DFT results

According to HSE06, a nitrogen self-interstitial paired with scandium at the aluminum position in AlN (charge +2, spin 1/2, about Cs symmetry, nucleus: N with 4 Al at 1.84 to 1.91 Å, 3.02 Å from the atom with the most spin, mean of 2 alike) has a ¹⁴N Fermi contact hyperfine constant of 2.20 MHz, an axial part b of the ¹⁴N hyperfine interaction (A∥ = a$_{iso}$ + 2b) of 0.97 MHz, a local spin population from Voronoi analysis of 0.016 electrons, a N$_s$↑ − N$_s$↓ in the atom's PAW sphere of 0.001 electrons and a p-projected spin magnetization within the atom's PAW sphere of 0.011 electrons.